DFT results

* bare W(110) vs. amorphous Si3N4 (4.3 nm⁻² NH2, 4.3 nm⁻² NH), initial uptake of WOCl4 with no inhibitor, 10 Pa precursor partial pressure: transition-state theory on r²SCAN+rVV10 (no better than guessing on published processes) (remark: this method missed its lab check on sticking probabilities; first steps on ideal surfaces, not a film's selectivity; one patch of a glass that a learned potential made; the slab has a lower form; this approach missed its lab check on selectivity; uptake on W(110) may be too high) lg of the substrate-to-substrate uptake rate ratio, W(110) divided by Si3N4, T = 250 °C 0.0, lg of the substrate-to-substrate uptake rate ratio, W(110) divided by Si3N4, T = 400 °C 0.0, lg of the substrate-to-substrate uptake rate ratio, W(110) divided by Si3N4, T = 550 °C 0.1